Computed values

PbS (space group Pnma), (011) facet, Pb termination above S, from the bulk band edges by HSE -> electron affinity 3.29 eV [expt.: PbS (Fm-3m): electron affinity = 4.6 eV (300 K)]
CaZn2N2 (space group P-3m1), (10-11) surface, ending in Zn over N, from the bulk band edges by HSE -> electron affinity 1.87 eV
CuZrF6 (space group P-1), (111) surface, ending in F over 2 F, from the bulk band edges by HSE -> electron affinity 4.59 eV
Na3CoO3 (space group P-1), (100) surface, ending in Na over Co, from the bulk band edges by r²SCAN+U -> electron affinity 1.89 eV